Formula, System, Method, Remark, Si-29 contact hyperfine constant [MHz], Anisotropic HF interaction constant b for ²⁹Si (defined by A∥ = a + 2b) [MHz]
4H-CSi, "Si-site vacancy (V(Si)), 4H polytype, charge -2, spin 1, on the quasi-cubic site of Si, about Cs symmetry, nucleus: Si with 4 C at 1.83 to 1.90 Å, 1.83 Å from the atom with the most spin", r²SCAN on HSE06 geometries, not fully relaxed; the isotropic part lacks core polarization, 14.5, 0.32
β-N4Si3, "vacancy-P pair (V(N)–P(Si)), charge -1, spin 1/2, on the N site with 3 Si at a mean 1.74 Å, about C1 symmetry, nucleus: Si with 4 N at 1.71 to 1.74 Å, 3.03 Å from the atom with the most spin", PBEsol on HSE06 geometries, this charge is never the stable one; the isotropic part lacks core polarization, -32.2, -1.91
diamond cubic Si, "Zn-N pair (Zn(Si)–N(Si)), charge 0, spin 1/2, about Cs symmetry, nucleus: Si with 4 Si at 2.35 to 2.36 Å, 3.84 Å from the atom with the most spin, mean of 2 alike", PBEsol on HSE06 geometries, the isotropic part lacks core polarization, -4.99, -2.17
α-quartz O2Si, "substitutional vanadium on the Si site, charge 0, spin 1/2, about C2 symmetry, nucleus: Si with 4 O at 1.61 to 1.62 Å, 3.18 Å from the atom with the most spin, mean of 2 alike", hybrid DFT (HSE06), the isotropic part lacks core polarization, -2.33, -0.76